Formula	Space group	System	Method	Remark	Result
monoclinic TaMo3Se6Te2	Cm, No. 8	-	MS-PBEl	doubtful: it includes the strain energy of another functional's geometry	E_f -0.53 eV atom⁻¹
Pb4MnSe4Te	I-4	-	PET-OMat-S (machine-learned potential)	-	average volume per atom 31.2 Å³ per atom
monoclinic In2Se5	Cc, No. 9	-3% uniaxial strain along [100], other dimensions held	HSE06+D3(BJ)	-	calculated electronic band gap 1.99 eV
orthorhombic Mg2Pb3Se3S2	Imm2, No. 44	+1.5% uniaxial strain along [100], other dimensions held	r²SCAN	-	hole effective mass (harmonic mean over directions) 0.296 mₑ; strain energy 1.680 meV/atom; tension-positive uniaxial stress 1.471 GPa